Calculated properties

- zinc-blende GaAs (F-43m), Zr on Ga's site, neutral, 1 unpaired electron: r2SCAN Zr displacement from the ideal lattice site 0.00 Å